DFT results

With r²SCAN ΔSCF on r²SCAN+rVV10 geometries, we obtain for a C atom (bonded to 3 H and C) of intact adsorbed acetic acid on bare Ru(0001) (coverage 0.99 per nm²) (remark: not checked against measurements) a C 1s core-level shift in the initial-state approximation (referenced to C bonded to 3 H and C in gas-phase AcOH, with the pre-adsorption work function added) of 1.16 eV.

With RPBE//r²SCAN+rVV10, we obtain for the reaction CoI* + Cl* + HI(g) → CoI2* + HCl(g) at a top Co atom (originally bonded to 5 Cl) on CoCl2(10-14) (1.49 nm² cell) (remark: not checked against measurements) a reaction energy of the ligand's uptake of -0.05 eV.

With RPBE + harmonic transition-state theory on rescaled r²SCAN geometries and vibrations, we obtain for interstitial carbon diffusion in Ni₃Si (space group #221) (remark: not checked against measurements) a log10 of the diffusion coefficient in m²/s at 100 °C of -30.9, a log10 of the diffusion coefficient in m²/s at 400 °C of -19.3, a log10 of the diffusion coefficient in m²/s at 800 °C of -13.8, an activation energy for diffusion from the Arrhenius slope at 400 °C of 1.94 eV and a log₁₀[D₀/(m² s⁻¹)] at 400 °C of -4.8.

Calculations on gaseous Hf(O)H (name: hydridooxohafnium) with binary-encounter-Bethe (BEB) theory on Hartree-Fock orbitals with an ωB97M-V threshold (remark: not checked against measurements; Hartree-Fock's electronic state may differ from DFT's) yield a Maxwell-averaged electron ionisation rate coefficient ⟨σv⟩ at T_e = 2 eV of 5.9e-16 m³/s, a Maxwell-averaged electron ionisation rate coefficient ⟨σv⟩ at T_e = 3 eV of 3.2e-15 m³/s, a Maxwell-averaged electron ionisation rate coefficient ⟨σv⟩ at T_e = 5 eV of 1.5e-14 m³/s and a Maxwell-averaged electron ionisation rate coefficient ⟨σv⟩ at T_e = 10 eV of 6e-14 m³/s.